DFT-HSE06 predicts that orthorhombic Ba2CaF6 (No. 71) (on the lattice of Ba2PbF6) has a theoretical band gap of 8.33 eV.